Computed values

DFT (PBEsol) run on Ti3AlB4 (space group P-6m2) finished: phonon-limited electrical resistivity at 300 K in the lowest-resistivity direction = 12.03 μΩ·cm, ratio of the largest to the smallest principal resistivity = 2.77, square-wire resistivity ρ (w = 8 nm, T = 300 K) = 24.1 μΩ·cm
DFT (PBEsol) run on cubic GaCa₂Li (space group #225) finished: phonon-limited electrical resistivity at 300 K in the lowest-resistivity direction = 69.66 μΩ·cm, ratio of the largest to the smallest principal resistivity = 1.00, phonon-limited electrical resistivity at 77 K from the Ziman formula = 13.04 μΩ·cm, temperature coefficient of the phonon-limited resistivity at 300 K = 0.35 % per K, Drude transport lifetime τtr at T = 300 K = 11.2 fs, DFT-PBEsol intraband plasma frequency = 2.51 eV
DFT (PBEsol) run on ThRhAu (space group P4/nmm) finished: phonon-limited electrical resistivity at 300 K in the lowest-resistivity direction = 16.55 μΩ·cm, ratio of the largest to the smallest principal resistivity = 1.59, phonon-limited electrical resistivity at 77 K from the Ziman formula = 3.77 μΩ·cm, temperature coefficient of the phonon-limited resistivity at 300 K = 0.35 % per K, Drude transport lifetime τtr at T = 300 K = 17.7 fs, DFT-PBEsol intraband plasma frequency = 3.83 eV
DFT (r2SCAN) run on tetragonal In₂Zr (space group #141) finished: phonon-limited electrical resistivity at 300 K in the lowest-resistivity direction = 21.88 μΩ·cm, ratio of the largest to the smallest principal resistivity = 1.32, electrical resistivity due to phonon scattering at 77 K, calculated with Ziman's formula and the r2SCAN functional = 4.17 μΩ·cm, temperature coefficient of the phonon-limited resistivity at 300 K in r2SCAN = 0.354 % per K, τ_Drude (300 K, r2SCAN) = 16.6 fs, ħω_p (r²SCAN) = 3.52 eV